First-principles data

1. Cu2NiCa (space group No. 166): r²SCAN nearest-neighbour bond length d(Ni–Cu) 2.38 angstrom, nearest-neighbour bond length d(Ca–Cu) 2.81 angstrom
2. Sr2Pt4Zn3Ge (space group P-4m2): r²SCAN nearest-neighbour bond length d(Pt–Ge) 2.52 angstrom, nearest-neighbour bond length d(Pt–Zn) 2.52 angstrom, nearest-neighbour bond length d(Sr–Zn) 3.30 angstrom
3. CeCr3B4O12 (space group No. 155): r²SCAN+U nearest-neighbour bond length d(B–O) 1.36 angstrom, nearest-neighbour bond length d(Cr–O) 1.95 angstrom, nearest-neighbour bond length d(Ce–O) 2.42 angstrom
4. Ba4SbPCl2 (space group No. 10): r²SCAN+rVV10 nearest-neighbour bond length d(Ba–P) 3.20 angstrom, nearest-neighbour bond length d(Ba–Cl) 3.33 angstrom, nearest-neighbour bond length d(Ba–Sb) 3.34 angstrom